DFT results

Within r2SCAN, Mg2FeRuP2 (Ibam, No. 72) is found to have an electronic density of states at the Fermi level N(E_F) of 0.50 per eV per atom. ZrAg2Zn (F-43m, No. 216) was studied in r2SCAN, where its electronic density of states at the Fermi level N(E_F) equals 0.39 per eV per atom. Within r²SCAN+rVV10, Ca2Sn2Bi3 (C2/m, No. 12) is found to have an electronic density of states at the Fermi level N(E_F) of 0.24 per eV per atom. Within r2SCAN, Ca4C3S (P1, No. 1) is found to have an electronic density of states at the Fermi level N(E_F) of 0.036 per eV per atom.